diamond cubic silicon, As$_\text{Si}$-C$_\text{i}$, spin state with total moment 1 μB for defect charge 0 and 0 μB for defect charge -1 | r²SCAN + one-dimensional multiphonon theory with HSE06 coupling (remark: it has rearranged away from the named sites; other routes probably dominate; such values missed their lab check badly, and real capture can be far faster) | direct non-radiative multiphonon capture cross-section for electrons at 300 K, defect initially in charge state 0 2.3e-15 cm²
zinc-blende Si$_{0.5}$Ge$_{0.5}$, V$_\text{Si}$-F$_\text{i}$, chemically ordered alloy, total spin moment of 0 μ_B in the +1 charge state and 1 μ_B in the 0 charge state | DD-r²SCAN + one-dimensional multiphonon theory with HSE06 coupling (remark: the same atoms are lower as another defect; the carrier changes its orbital on the way; from an extrapolated curve; other routes probably dominate; such values missed their lab check badly, and real capture can be far faster) | direct non-radiative multiphonon capture cross-section for electrons at 300 K, defect initially in charge state +1 2.8e-24 cm²
monoclinic HfO2 (P21/c), Mn on Hf's site, net spin 5 μB at charge +2 and 4 μB at charge +1 | HSE06 + one-dimensional multiphonon theory (remark: the spin is unsure; the host also self-traps holes; such values missed their lab check badly, and real capture can be far faster) | direct multiphonon hole capture cross-section at 300 K, charge state +1 6.9e-19 cm² | direct multiphonon hole capture cross-section at 150 K, charge state +1 1.1e-20 cm² | direct multiphonon hole capture cross-section at 450 K, charge state +1 4.8e-18 cm² | direct multiphonon hole capture coefficient at 300 K for the defect in charge state +1 4.6e-12 cm³/s | E$_{a}$(σ$_{p}$) near 300 K, q = +1 before capture 0.14 eV
corundum (alumina), P$_\text{O}$ defect, spin-polarized, total moment 0 μB at charge state +3 and 1 μB at charge state +2, not the lowest-energy structure but a metastable one at charge state +3 | r²SCAN + one-dimensional multiphonon theory with HSE06 coupling (remark: it has rearranged away from the named sites; one charge is never the lowest (negative U); other routes probably dominate; depends on where the coupling is taken; such values missed their lab check badly, and real capture can be far faster) | direct non-radiative multiphonon capture cross-section for electrons at 300 K, defect initially in charge state +3 4.8e-21 cm²
wurtzite GaN (P63mc), P on N's site, net spin 1 μB at charge +1 and 0 μB at charge 0 | DD-r²SCAN + one-dimensional multiphonon theory with HSE06 coupling (remark: from an extrapolated curve; near or past the s-wave limit, so it only shows fast capture; such values missed their lab check badly, and real capture can be far faster) | direct multiphonon hole capture cross-section at 300 K, charge state 0 1e-13 cm²
2H-aluminum nitride, H$_\text{i}$ defect, spin state with total moment 1 μB for defect charge 0 and 0 μB for defect charge -1 | HISS + one-dimensional multiphonon theory with HSE06 coupling (remark: one charge is never the lowest (negative U); other routes probably dominate; such values missed their lab check badly, and real capture can be far faster) | direct multiphonon hole capture cross-section at 300 K, charge state -1 5.7e-20 cm²
4H-silicon carbide, Ta$_\text{i}$ defect, spin state with total moment 0 μB for defect charge +3 and 1 μB for defect charge +2 | HISS + one-dimensional multiphonon theory with HSE06 coupling (remark: from an extrapolated curve; other routes probably dominate; such values missed their lab check badly, and real capture can be far faster) | direct non-radiative multiphonon capture cross-section for electrons at 300 K, defect initially in charge state +3 3.5e-24 cm²
beta-Si3N4 (P63/m), interstitial C, net spin 2 μB at charge 0 and 1 μB at charge -1 | HISS + one-dimensional multiphonon theory with HSE06 coupling (remark: other routes probably dominate; near or past the s-wave limit, so it only shows fast capture; such values missed their lab check badly, and real capture can be far faster) | direct multiphonon hole capture cross-section at 300 K, charge state -1 2.6e-17 cm²
IGZO (InGaZnO$_{4}$) (P2/m), Li$_\text{Zn}$-V$_\text{O}$, with an ordered cation distribution, O site with local environment 3 In + 1 Zn, mean neighbour distance 2.12 Å, net spin moment 0 μB when the charge is +1 and 1 μB when it is 0, in a metastable geometry when it is +1 | DD-r²SCAN + one-dimensional multiphonon theory with HSE06 coupling (remark: one charge is never the lowest (negative U); from an extrapolated curve; other routes probably dominate; near or past the s-wave limit, so it only shows fast capture; such values missed their lab check badly, and real capture can be far faster) | direct non-radiative multiphonon capture cross-section for electrons at 300 K, defect initially in charge state +1 2.2e-12 cm²
rock-salt magnesium oxide, S$_\text{O}$ defect, spin state with total moment 0 μB for defect charge +2 and 1 μB for defect charge +1 | DD-r²SCAN + one-dimensional multiphonon theory with HSE06 coupling (remark: a lower electronic state was found; one vibration describes it poorly; such values missed their lab check badly, and real capture can be far faster) | direct multiphonon hole capture cross-section at 300 K, charge state +1 1.9e-19 cm²
CuAu-type In$_{0.5}$Ga$_{0.5}$As, V$_\text{In}$ defect, spin state with total moment 2 μB for defect charge -1 and 1 μB for defect charge -2 | DD-r²SCAN + one-dimensional multiphonon theory with HSE06 coupling (remark: other routes probably dominate; such values missed their lab check badly, and real capture can be far faster) | direct non-radiative multiphonon capture cross-section for electrons at 300 K, defect initially in charge state -1 2.2e-22 cm²
α-quartz SiO2 (P3221), S on O's site next to a vacancy of O, net spin 1 μB at charge -1 and 0 μB at charge -2, in a metastable form at charge -2 | DD-r²SCAN + one-dimensional multiphonon theory with HSE06 coupling (remark: the same atoms are lower as another defect; the repulsion is overstated; such values missed their lab check badly, and real capture can be far faster) | direct non-radiative multiphonon capture cross-section for electrons at 300 K, defect initially in charge state -1 8.3e-24 cm²
rutile TiO2 (P42/mnm), Ag on Ti's site, net spin 0 μB at charge +1 and 1 μB at charge 0 | HSE06 + one-dimensional multiphonon theory (remark: the same atoms are lower as another defect; depends on the cell's size; the host also self-traps holes; other routes probably dominate; such values missed their lab check badly, and real capture can be far faster) | direct multiphonon hole capture cross-section at 300 K, charge state 0 6.6e-18 cm² | direct multiphonon hole capture cross-section at 150 K, charge state 0 1e-17 cm² | direct multiphonon hole capture cross-section at 450 K, charge state 0 4.8e-18 cm² | direct multiphonon hole capture coefficient at 300 K for the defect in charge state 0 4.8e-11 cm³/s | E$_{a}$(σ$_{p}$) near 300 K, q = 0 before capture -0.02 eV
beta-gallium oxide, C$_\text{O}$ defect, on O bonded to 3 Ga at 1.91 Å on average, magnetization 0 μB per cell at charge +4 and 1 μB per cell at charge +3, not the lowest-energy form at charge +4 | DD-r²SCAN + one-dimensional multiphonon theory with HSE06 coupling (remark: it has rearranged away from the named sites; one charge is never the lowest (negative U); an unsure charge correction; from an extrapolated curve; near or past the s-wave limit, so it only shows fast capture; such values missed their lab check badly, and real capture can be far faster) | direct non-radiative multiphonon capture cross-section for electrons at 300 K, defect initially in charge state +4 1.8e-15 cm²
Si2N2O (Cmc21), vacancy of N, net spin 0 μB at charge +1 and 1 μB at charge 0 | r²SCAN + one-dimensional multiphonon theory with HSE06 coupling (remark: the same atoms are lower as another defect; from an extrapolated curve; other routes probably dominate; depends on where the coupling is taken; such values missed their lab check badly, and real capture can be far faster) | direct non-radiative multiphonon capture cross-section for electrons at 300 K, defect initially in charge state +1 1.5e-20 cm²
monoclinic ZrO2 (P21/c), Cr on Zr's site, net spin 0 μB at charge +2 and 1 μB at charge +1 | HISS + one-dimensional multiphonon theory with HSE06 coupling (remark: the same atoms are lower as another defect; the spin is unsure; a lower electronic state was found; the host also self-traps holes; such values missed their lab check badly, and real capture can be far faster) | direct multiphonon hole capture cross-section at 300 K, charge state +1 4.9e-21 cm²
diamond-cubic germanium, Ni$_\text{Ge}$ defect, spin state with total moment 1 μB for defect charge -1 and 2 μB for defect charge -2 | HSE06 + one-dimensional multiphonon theory (remark: the spin is unsure; other routes probably dominate; such values missed their lab check badly, and real capture can be far faster) | direct non-radiative multiphonon capture cross-section for electrons at 300 K, defect initially in charge state -1 7.2e-23 cm² | direct non-radiative multiphonon capture cross-section for electrons at 450 K, defect initially in charge state -1 3.6e-21 cm² | direct multiphonon rate coefficient for electron capture at T = 300 K into the defect with initial charge q = -1 1.8e-15 cm³/s | activation energy of the electron capture cross-section near 300 K, charge state -1 0.28 eV